DFT results

hybrid DFT (HSE06) predicts that orthorhombic BiScSe3 in Pnma, orthorhombic has a calculated bandgap energy of 1.65 eV.